DFT results

At the r2SCAN meta-GGA level, CsZnNiF$_6$ [Imma] shows a total magnetic moment per atom of 0.00 Bohr magnetons per atom.

According to r2SCAN+U, KMoO3 [Pm-3m] (remark: the magnetic order is undecided) has a total magnetic moment per atom of 0.00 Bohr magnetons per atom.